DFT results

When a (1 0 1)-oriented surface of Al$_2$ZnTi$_3$ [P4/mmm] (10.8 Å slab) is calculated with vdW-DF2, the WF is 4.17 eV.
We ran HSE on the Zr$_{Ti}$ defect in PdTiSi [Pnma] (1 out of 8) (remark: doubtful: it includes the strain energy of another functional's geometry) and found that its substitution energy is -0.43 eV.
When a (0 0 1)-oriented surface of SnNi$_8$As$_2$ [P$\bar{1}$] (18.0 Å slab) is calculated with HSE12s (remark: doubtful: it includes the strain energy of another functional's geometry), the surface energy σ is 1.67 J/m^2.
When S substituting for Te in SbTeBr [P3m1] (1 in 9) is calculated with r2SCAN+D3(BJ), the substitution energy is -0.11 eV.
When AlMo$_4$S$_8$ [I$\bar{4}$m2] is calculated with r²SCAN, the net magnetization is 0.08 μB/atom.
We ran HSE on a (110) thin film of GaCuLaCa (approximately 10 Å thick, with Mg on the outermost Ca sites) and found that its WF is 3.26 eV.
When the Pb$_{As}$ defect in Pd$_7$MgSb$_2$As$_2$ [C2/m] (1 out of 8) is calculated with TM, the density of states N(E) averaged over approximately E$_F$ ± 0.4 eV is 0.458 states/eV per atom.
We ran r2SCAN+SOC on the (010) surface of La2S3 [C2/m] (12.6 Å film) (remark: doubtful: it includes the strain energy of another functional's geometry) and found that its surface energy σ is 0.44 J/m^2.
We ran r²SCAN on Ga$_3$InP$_3$As [R3m] and found that its mean atomic volume is 22.2 Å^3/atom.
We ran r²SCAN on the Cd$_{Zn}$ defect (site 2 of 3) in AlGa$_3$Zn$_4$Ca$_2$ [P$\bar{4}$m2] (1 out of 16) and found that its substitution energy is 0.29 eV.
When a neutral S vacancy (site 3 of 6) in MoReS3Se [Cm] (24-atom cell) is calculated with rVV10, the density of states N(E) averaged over approximately E$_F$ ± 0.4 eV is 0.406 states/eV per atom.
When the (111) surface of L12 CrPt3 [Pm-3m] (8.9 Å film) is calculated with AM05, the calculated band-gap energy is 0.00 eV.
We ran r2SCAN+SOC on a (0 1 0)-oriented surface of SnAu$_3$La$_3$Mg$_2$ [Amm2] (19.6 Å slab) and found that its WF is 3.05 eV.
We ran PET-MAD-S 1.6+D3(BJ) (machine-learned potential) on NbMg$_4$SbAs$_6$ [Cm] and found that its mean atomic volume is 26.6 Å^3/atom.
We ran GGA-PBEsol on Ni$_2$PdFe$_2$Mn [P4/mmm] and found that its formation energy is 0.02 eV atom⁻¹.
When the (001) surface of Nb2W8Mo [C2/m] (13.7 Å film) is calculated with r²SCAN, the WF is 3.89 eV.
When the (010) surface of InSb3Se6 [P21/m] (8.2 Å film) is calculated with GGA-PBEsol, the surface energy σ is 0.29 J/m^2.
We ran r2SCAN+D3(BJ) on HfSeTe [Cm] and found that its a-axis lattice constant is 33.45 Å, its lattice parameter b is 3.865 Å, its c-axis length is 6.568 Å, its ρ$_{calc}$ is 7.531 g/cc, its ⟨d$_{NN}$⟩ is 2.731 Å and its cell angle beta (conventional cell) is 90.51 degrees.
We ran MACE-MPA-0 (machine-learned potential) on the Sn$_{Ge}$ defect (site 2 of 7) in Y$_4$Ge$_7$ [P2$_1$] (1 out of 28) (remark: doubtful: the cells may differ in a second way, such as a distortion that only some of them made, so their differences needn't come from the stated change) and found that its substitution energy is 0.35 eV.
We ran GGA-PBEsol on Sn$_{12}$SrNa$_{10}$ [I$\bar{4}$3m] and found that its calculated widest band gap in the vicinity of the Fermi level is 0.680 eV and its calculated HOMO-LUMO energy gap ΔE$_{HL}$ is 0.680 eV.
When a (10$\bar{1}$0)-oriented surface of Cu$_6$TaTi$_2$ [P6/mmm] (12.6 Å slab) is calculated with r²SCAN, the surface energy σ is 2.39 J/m^2.
When a (11$\bar{2}$0)-oriented surface of AlNi [P3m1] (6.8 Å slab) is calculated with MACE-MPA-0 (machine-learned potential), the surface energy σ is 1.38 J/m^2.
We ran GGA-PBEsol on the Se$_{Hg}^{0}$ defect (next to 4 S) in Zn$_2$Hg$_2$S$_3$Se [Cm] (32-atom host supercell, chemical potentials taken from the elemental phases) and found that its E$_{form}$ is 1.83 eV.
When the (010) surface of BaGaSnSb3 [P21/m] (4.5 Å film) is calculated with HSE (remark: doubtful: this k-mesh is coarse for a metal), the CBM depth below vacuum is 3.15 eV.
When a (1 0 0)-oriented surface of Sn$_3$In [I4/mmm] (7.0 Å slab) is calculated with r²SCAN (remark: doubtful), the density of states N(E) averaged over approximately E$_F$ ± 0.2 eV is 0.621 states/eV per atom.
We ran r²SCAN on the V$_{Ru}^{0}$ defect in Ru$_2$CaP$_2$ [I4/mmm] (25-atom supercell) and found that its density of states N(E) averaged over approximately E$_F$ ± 0.4 eV is 0.340 states/eV per atom.
When Sc2Co3Cu3Au [Cm] is calculated with GGA-PBEsol, the density of states N(E) averaged over approximately E$_F$ ± 0.4 eV is 0.719 states/eV per atom, the degree of spin polarisation around E$_F$ is -31.20 % and the largest on-site spin moment is 1.299 μ_B.
We ran PET-OMat-S (machine-learned potential) on HgCdMg$_2$Se$_4$ [Cm] and found that its formation energy is -0.82 eV atom⁻¹.
We ran HSE on the Au$_{Pt}$ defect in ZnPt$_2$MgBa [I$\bar{4}$m2] (1 out of 10) and found that its density of states N(E) averaged over approximately E$_F$ ± 0.4 eV is 0.306 states/eV per atom.
When the Al$_{Si}$ defect (5-fold site) in Mg$_5$Si$_3$ [Fmmm] (1 out of 12) is calculated with GGA-PBEsol, the density of states N(E) averaged over approximately E$_F$ ± 0.4 eV is 0.368 states/eV per atom.
When a (11$\bar{2}$0)-oriented surface of ordered AlP$_{0.75}$As$_{0.25}$ [P3m1] (3.9 Å slab) is calculated with LDA, the ionisation energy is 6.07 eV.
When the Li$_{Mg}$ defect (site 3 of 3) in AlPt$_3$Mg$_2$ [Cmmm] (1 out of 12) is calculated with r2SCAN+D3(BJ) (remark: doubtful: it includes the strain energy of another functional's geometry), the substitution energy is 0.28 eV.